1. unsupported (100) nanosheet comprising 6 cationic layers of antipolar Pbca-ZrO2, indexed on a 10.1 × 5.3 × 5.1 Å cell, with 3 H2O taken up on each face per 27 Å² cell: HSE06 on r²SCAN+rVV10 geometries (remark: not checked against measurements; some molecules are loosely bound and turn easily; sensitive to the arrangement of H; the k-mesh can miss a band edge) bulk-referenced electron affinity (average of the two surfaces) 1.82 eV
2. H-covered Si(001)-2×1 with rebonded SB steps, reaction Ge2H6(g) + H* → GeH3* + GeH4(g) (exchange with a surface group; the molecule's Ge atom gives one of its own H atoms to the leaving group, and takes the surface's) at a surface Si atom that is rebonded to a step, 4.73 nm² cell: ωB97M-V//r²SCAN+rVV10 with a CCSD(T) cluster correction (remark: not checked against measurements) reactant adsorption energy (negative if bound) -0.49 eV, overall reaction energy, from separated reactants to separated products -0.17 eV, energy of the adsorbed products relative to the separated reactants, before desorption -0.47 eV, energy cost of desorbing the gaseous product from the surface 0.30 eV
3. m-HfO2, Si_Hf, charge -1, spin 1/2, about C1 symmetry, nucleus: Si with 3 O at 1.67 to 1.70 Å, part of the defect and with the most spin: PBEsol on HSE06 geometries Voronoi spin population of the atom 0.565 electrons
4. amorphous InGaZnO4 with a low mass density of 5.53 g cm⁻³, In atom (bonded to 5 O at 2.07 to 2.19 Å), defect-free, quenched sample 3: r²SCAN with semicore states (remark: such values missed their lab check, which had only other elements; a learned potential made the glass) ¹¹⁵In NQCC (C_Q) 217 MHz